Calculated properties

We ran PET-OMat-S (machine-learned potential) on orthorhombic ordered Mg0.5Zn0.5O (space group No. 59) (+1.5% biaxial strain in (100), no Poisson relaxation) and found that its energy relative to the unstrained cell is 4.979 meV/atom and its mean in-plane stress, positive in tension is 5.227 GPa. We ran MEAM (force field) on Cu3Au-type Ni3Mn (+2% strain applied along the [001] axis) and found that its energy relative to the unstrained cell is 1.844 meV/atom and its uniaxial stress, positive in tension is 2.658 GPa. When tetragonal ordered Sr0.25Ca0.75S (space group No. 123) (-1.5% strain applied along the [110] axis) is calculated with r²SCAN, the energy relative to the unstrained cell is 2.236 meV/atom and the uniaxial stress, positive in tension is -2.029 GPa. When GaAl3P2Bi2 (space group R3m) (-1.5% biaxial strain in the (0001) plane) is calculated with r²SCAN+SOC, the energy relative to the unstrained cell is 4.832 meV/atom and the mean in-plane stress, positive in tension is -2.042 GPa. When monoclinic Sr2P2O7 (space group No. 12) (+3.38% [001]/[010] shear strain) is calculated with PBEsol, the energy relative to the unstrained cell is 1.688 meV/atom and the shear stress is 1.089 GPa. When trigonal Mg3HgSe3Te (space group No. 156) ((11-20) plane strained biaxially by +2.4%) is calculated with r²SCAN+D3(BJ)-ATM, the energy relative to the unstrained cell is 6.902 meV/atom and the mean in-plane stress, positive in tension is 1.665 GPa. When zinc-blende GaAs (space group F-43m) (+1% biaxial strain in the (110) plane) is calculated with SevenNet-0+D3(BJ) (machine-learned potential), the energy relative to the unstrained cell is 1.542 meV/atom and the mean in-plane stress, positive in tension is 1.074 GPa. When tetragonal Al2InScN4 (space group No. 115) ((001) plane strained biaxially by +2.4%) is calculated with SCAN, the energy relative to the unstrained cell is 7.349 meV/atom and the mean in-plane stress, positive in tension is 4.144 GPa.